Calculated properties

| Formula | System | Theory | Remark | Result |
|---|---|---|---|---|
| reaction Ir(hfac)(CO)2* + O* → Ir(CF3C(O)CC(CF3)O)(CO)2* + OH* on Ir(100) | hfac: hexafluoroacetylacetonate | harmonic transition-state theory on rev-vdW-DF2 | this method missed its lab check on barriers | 200 °C forward rate constant per site at unit coverages, log10(k/s⁻¹) 2.9; 300 °C forward rate constant per site at unit coverages, log10(k/s⁻¹) 4.7; 400 °C forward rate constant per site at unit coverages, log10(k/s⁻¹) 6.0; log10(k_rev/s⁻¹) at 300 °C, per site at unit coverages 1.0 |
| adsorbed HCOOH → adsorbed CHOH + adsorbed O on Ru(10-15) bearing 1.2 adsorbed chd per nm² | 1.69 nm² cell, chd: 1,3-cyclohexadiene | harmonic transition-state theory on RPBE//rev-vdW-DF2 | - | log10 of the forward rate constant in s⁻¹ at 200 °C 5.5; log10 of the forward rate constant in s⁻¹ at 300 °C 6.8; log10 of the forward rate constant in s⁻¹ at 400 °C 7.7; log10(k_rev/s⁻¹) at 300 °C, per site at unit coverages -0.7 |
| reaction Rh(Cp)* → Rh* + (Cp)* on Rh(100) | - | harmonic transition-state theory on r²SCAN+rVV10//rev-vdW-DF2 | the same calculation in rev-vdW-DF2 missed its lab check on barriers | log10 of the forward rate constant in s⁻¹ at 200 °C 6.9; log10 of the forward rate constant in s⁻¹ at 300 °C 7.7; log10 of the forward rate constant in s⁻¹ at 400 °C 8.3; log10(k_rev/s⁻¹) at 300 °C, per site at unit coverages 3.3 |
| formation of iPr-amd* and SiH3* from SiH3N(C(CH3)(NCH(CH3)2))(CH(CH3)2)* on the CoSi2(111) surface terminated by Si atoms | iPr-amd: N,N'-diisopropylacetamidinate | harmonic transition-state theory on r²SCAN+rVV10//rev-vdW-DF2 | the same calculation in rev-vdW-DF2 missed its lab check on barriers; a lower, chelated state may have been missed | log10 of the forward rate constant in s⁻¹ at 200 °C 4.4; log10 of the forward rate constant in s⁻¹ at 300 °C 5.9; log10 of the forward rate constant in s⁻¹ at 400 °C 6.9 |
| reaction SiCH3* + H* → CH4* + Si* on Mo/Si-terminated tetragonal MoSi2(110) | - | harmonic transition-state theory on optB88-vdW//rev-vdW-DF2 | the same calculation in rev-vdW-DF2 missed its lab check on barriers | 200 °C forward rate constant per site at unit coverages, log10(k/s⁻¹) -11.5; 300 °C forward rate constant per site at unit coverages, log10(k/s⁻¹) -7.3; 400 °C forward rate constant per site at unit coverages, log10(k/s⁻¹) -4.4; log10(k_rev/s⁻¹) at 300 °C, per site at unit coverages -6.9 |
| the reaction NH2* + O* → NH* + OH* on Al/Ru-terminated RuAl(110) | - | harmonic transition-state theory on optB88-vdW//rev-vdW-DF2 | the same calculation in rev-vdW-DF2 missed its lab check on barriers | 200 °C forward rate constant per site at unit coverages, log10(k/s⁻¹) 3.5; 300 °C forward rate constant per site at unit coverages, log10(k/s⁻¹) 5.2; 400 °C forward rate constant per site at unit coverages, log10(k/s⁻¹) 6.4; log10(k_rev/s⁻¹) at 300 °C, per site at unit coverages 4.5 |
| elementary step MoCl4* → MoCl3* + Cl* on NH-covered Mo(110) with 7.1 preadsorbed NH per nm² | A = 1.12 nm² | harmonic transition-state theory on RPBE//rev-vdW-DF2 | the layer rearranges into a higher form than its reference, and a lower one may exist; it may split as it lands; the layer has a lower arrangement that the search missed; the search may have missed a lower arrangement of the layer; may be too fast, as any rise to the separated fragments isn't counted | log10 of the forward rate constant in s⁻¹ at 200 °C 9.6; log10 of the forward rate constant in s⁻¹ at 300 °C 10.2; log10 of the forward rate constant in s⁻¹ at 400 °C 10.5 |
| the reaction AlI3* → AlI2* + I* on Al/Ni-terminated NiAl(110) precovered with 3.0 Me-amd per nm² | 1.64 nm² cell, Me-amd: N,N'-dimethylacetamidinate | harmonic transition-state theory on rev-vdW-DF2 | this method missed its lab check on clean surfaces' barriers; a pose with a barely broken bond is lower; an adsorbed state may be short-lived; it may split as it lands; no saddle, as the path falls straight to the products; may be too fast, as any rise to the separated fragments isn't counted | log10 of the forward rate constant in s⁻¹ at 200 °C 9.7; log10 of the forward rate constant in s⁻¹ at 300 °C 10.0; log10 of the forward rate constant in s⁻¹ at 400 °C 10.2 |